Calculated properties

At the r2SCAN+rVV10+SOC level, PtNiSi2 in #26 shows a density of states within about 0.2 eV of the Fermi energy of 0.231 states/eV per atom. According to PBE+D3, CdZnIn4O8 in F-43m has a computed widest band gap in the vicinity of the Fermi level of 1.166 eV and a computed HOMO-LUMO gap of 1.166 eV. According to r2SCAN+rVV10, the alpha-tin(1 1 1) surface in #227 (H-passivated thin film, t = 15.1 Å) has an E_vac − E_CBM of 4.46 eV. According to HSE06@PBE, SnGeS4 in P3m1 has a computed widest band gap in the vicinity of the Fermi level of 1.367 eV and a computed HOMO-LUMO gap of 1.367 eV. According to rev-vdW-DF2, a sheet of TiCrTe4 in #12 (thickness of 2 layers) has a magnetization M of 0.42 μB per atom. At the PBEsol level, In_Sb^× (next to 1 Al and 3 In) in InAlSb2 in #156 (periodic cell with 36 atoms) shows an average displacement of first-nearest-neighbor atoms away from the defect site of -0.031 Å and a max. displacement of host atoms of 0.192 Å. According to HSE06@PBE, Ge_Si (site 1 of 2) in LaSi2NbO8 in #119 (on 1 of 8 sublattice sites) has a computed widest band gap in the vicinity of the Fermi level of 4.304 eV and a computed HOMO-LUMO gap of 4.304 eV. At the HSE06 level, the rock-salt cesium chloride(0 0 1) surface in #225 (film 6.9 angstroms in thickness) shows an E_vac − E_CBM of 0.86 eV.